DFT results

formula	space group	case	functional	remark	result
Ti2CN	Pmmn, no. 59	-	MS0	-	density of states N(E) averaged over approximately E_F ± 0.2 eV 0.265 states/eV per atom
GaRhRuTa	F-43m, no. 216	on the lattice of ZrRuRhGa	LDA	-	density of states N(E) averaged over approximately E_F ± 0.2 eV 0.966 states/eV per atom; mean Fermi velocity ⟨v_F⟩ 2.401 10⁵ m/s
RuMo	Pmmn, no. 59	-	PBEsol	-	density of states N(E) averaged over approximately E_F ± 0.2 eV 0.978 states/eV per atom; mean Fermi velocity ⟨v_F⟩ 4.133 10⁵ m/s; G_H 118.0 GPa; polycrystalline Young's modulus (Hill) 312.4 GPa; Poisson's ratio (Voigt–Reuss–Hill average) 0.324; aggregate compressional wave velocity V_P 6.315 km/s
Ti	P6/mmm	+1.5% uniaxial strain along [0001]	HSEsol	-	density of states N(E) averaged over approximately E_F ± 0.2 eV 0.490 states/eV per atom; mean Fermi velocity ⟨v_F⟩ 2.369 10⁵ m/s; strain energy per atom 3.698 meV per atom; uniaxial stress (tension positive) 4.271 GPa
ZnRhV	P4/nmm, no. 129	-2% biaxial strain in the (001) plane	r2SCAN	doubtful: the average over energy may be far from the value at the Fermi level itself, and can even change the other way	density of states N(E) averaged over approximately E_F ± 0.2 eV 0.608 states/eV per atom
AlNb5	Cmmm, no. 65	-	HISS	-	density of states N(E) averaged over approximately E_F ± 0.2 eV 0.753 states/eV per atom
TiTa2Nb5	I4/mmm	on the lattice of TiTa2W5	WC	-	density of states N(E) averaged over approximately E_F ± 0.2 eV 1.408 states/eV per atom
Ga3ZrHf2	Cmmm, no. 65	+1.5% biaxial strain in the (001) plane	r2SCAN	-	density of states N(E) averaged over approximately E_F ± 0.2 eV 0.618 states/eV per atom; strain energy per atom 4.678 meV per atom; average in-plane normal stress (+ tensile, − compressive) 2.631 GPa
RuK2O2F	P-3m1, no. 164	-	BEEF-vdW	-	density of states N(E) averaged over approximately E_F ± 0.2 eV 0.562 states/eV per atom; spin polarization near E_F -72.33 %; highest spin moment of any atom 0.742 Bohr magnetons
GaLu3N	Pm-3m, no. 221	-	WC	-	density of states N(E) averaged over approximately E_F ± 0.2 eV 0.351 states/eV per atom
inverse perovskite AlSc3C	-	-	LDA	-	density of states N(E) averaged over approximately E_F ± 0.2 eV 0.276 states/eV per atom
AlZnAuTi	F-43m, no. 216	-	AM05	-	density of states N(E) averaged over approximately E_F ± 0.2 eV 0.961 states/eV per atom; mean Fermi velocity ⟨v_F⟩ 2.273 10⁵ m/s